DFT results

## amorphous In-Zn oxide (In:Zn = 1:1), In atom (bonded to 6 O at 2.12 to 2.23 Å), defect-free, quenched sample 6
r2SCAN with semicore states results
remark: such values missed their lab check, which had only other elements; a learned potential made the glass; the sign means little, as η is near 1
¹¹⁵In quadrupole coupling C_Q (eQV_zz/h): -126 MHz